When BaOsSi (P4/nmm, No. 129) is calculated with optB86b-vdW, the volume is 25 Å³/atom.
When Ti2Sn3Si (Pmma) is calculated with r2SCAN meta-GGA, the volume is 20 Å³/atom.
We ran strained cells' stresses (r²SCAN) on MgCN2 (R-3m, No. 166) and found that its longitudinal modulus, as AMSET was given it is 147 GPa.
We ran r²SCAN+rVV10 on PtTeCl2 (P-1, No. 2) and found that its density is 6.67 g/cm³, its energy above competing phases is 1 meV/atom and its cohesive energy is 3.45 eV/atom.
When La2MgNiO6 (R-3, No. 148) is calculated with AMSET without the carriers' screening of phonons (r²SCAN's bands fitted to HSE06's, with spin-orbit coupling), the mobility of holes at 600 K by AMSET is 1 cm²/(V s), the peak power factor with holes at 600 K by AMSET is 4.4 μW/(cm K²), the Seebeck coefficient with 10¹⁹ holes per cm³ at 600 K by AMSET is 493 μV/K, the peak figure of merit with holes at 600 K for an assumed lattice is 0.21, the mobility of holes at 600 K by AMSET along the second-best axis is 1 cm²/(V s) and the rate at which polar phonons scatter holes in the pure crystal at 600 K is 455.0 per ps.
We ran r2SCAN meta-GGA on MgTi4N2 (Cmcm, No. 63) and found that its density is 4.44 g/cm³, its energy above competing phases is 225 meV/atom, its cohesive energy is 5.31 eV/atom and its states at Fermi level is 0.39 per eV per atom.
We ran Boltzmann equation in the hybrid HSE06 on NiGeO3 (R-3, No. 148) and found that its share of the lattice thermal conductivity that is tunnelling between modes at 300 K by the Boltzmann equation in HSE06 is 1.86 % and its mean width of the phonons, as a share of their frequency, at 300 K by the Boltzmann equation in HSE06 is 1.30 %.
When Tb6ScS8 (Fm-3m, No. 225) is calculated with r2SCAN meta-GGA (remark: 4f moments left out), the magnetic moment is 0.0 μB/atom.